Simulation summary

With DFT-r2SCAN, we obtain for CaY2Pd (P4/mmm) a density of states within about 0.2 eV of the Fermi energy of 0.932 states/eV per atom.
With DFT-HSE06, we obtain for the Sc3Zn2Ga (11-20) surface (P-3m1) (film thickness 7.0 Å) a density of states within about 0.2 eV of the Fermi energy of 0.591 states/eV per atom.
Calculations on the ordered W0.5Mo0.5GeSi (010) surface (Amm2) (film thickness 6.9 Å) with N12 (remark: doubtful) yield a density of states within about 0.2 eV of the Fermi energy of 0.680 states/eV per atom.
With TASK, we obtain for the LaRhPdSbAs (100) surface (P4/nmm) (film thickness 8.9 Å) a density of states within about 0.2 eV of the Fermi energy of 0.477 states/eV per atom.
Calculations on Ru2Ir2CuAl3 (R-3m) with DFT-PBEsol yield a density of states within about 0.2 eV of the Fermi energy of 0.675 states/eV per atom, a Voigt–Reuss–Hill shear modulus of 123.0 GPa, a VRH-averaged elastic modulus E of 314.8 GPa, a C11 of 422.3 GPa, a C12 of 156.8 GPa and a C13 of 136.6 GPa.
With DFT-HSE06, we obtain for BaPt2InSn (P2_1/m) a density of states within about 0.2 eV of the Fermi energy of 0.493 states/eV per atom.
With rMS-RPBEl, we obtain for the (11-20) surface of LaYGa2Al2 (P-3m1) (8.6 Å film) a density of states within about 0.2 eV of the Fermi energy of 0.559 states/eV per atom.
Calculations on Ti4AuZn (P4/mmm) with r²SCAN+SOC yield a density of states within about 0.2 eV of the Fermi energy of 0.629 states/eV per atom.
Calculations on a (100)-oriented film of Ca2AlF8 (ca. 13 Å thick, in the ordered crystal's own setting) with optB88-vdW yield a density of states within about 0.2 eV of the Fermi energy of 1.011 states/eV per atom.
Calculations on RuIr2Cu2Al4 (I-4m2) with HSE12s yield a density of states within about 0.2 eV of the Fermi energy of 0.590 states/eV per atom.
With DFT-HSE06, we obtain for the AgCu9 (010) surface (C2/m) (film thickness 7.2 Å) (remark: doubtful) a density of states within about 0.2 eV of the Fermi energy of 0.240 states/eV per atom.
With BLYP, we obtain for the Sc3TiIr4 (110) surface (P4/mmm) (film thickness 10.9 Å) a density of states within about 0.2 eV of the Fermi energy of 0.677 states/eV per atom.
Calculations on ordered Sb2Se0.5Te2.5 (Imm2) with DFT-HSE06 yield a density of states within about 0.2 eV of the Fermi energy of 0.547 states/eV per atom.
Calculations on the Zr2MoAu (110) surface (P4/mmm) (film thickness 4.8 Å) with optB88-vdW (remark: doubtful) yield a density of states within about 0.2 eV of the Fermi energy of 0.820 states/eV per atom.
With DFT-HSE06, we obtain for MgHf2Ir3 (P4/mmm) a density of states within about 0.2 eV of the Fermi energy of 0.287 states/eV per atom.
Calculations on BaAu2InSn (I-4m2) with DFT-PBEsol yield a density of states within about 0.2 eV of the Fermi energy of 0.473 states/eV per atom, a Voigt–Reuss–Hill shear modulus of 23.23 GPa, a VRH-averaged elastic modulus E of 62.48 GPa, a C11 of 96.83 GPa, a C12 of 42.12 GPa and a C13 of 59.58 GPa.